When rhombohedral Ni₃ZnO₄ (No. 166) (+2% biaxial strain parallel to (0001), zero out-of-plane strain) is calculated with PBEsol+U, the net moment is 0.00 μB/atom.
We ran LDA on rhombohedral NaFeO₂ (sodium ferrite) (No. 166) (AFM, alternating (112̄0) planes) and found that its net moment is 0.00 μB/atom.
We ran PBEsol on monoclinic CrLiSSe (No. 8) and found that its net moment is 0.00 μB/atom.
We ran r2SCAN on trigonal CoRu₅ (No. 164) and found that its net moment is 0.27 μB/atom.